Calculated properties

compound & symmetry & method & bulk resistivity at room temperature [uOhm cm] \\
\hline
orthorhombic intermetallic Li₂Tl & #63 & DFT-PBEsol & 18.0 \\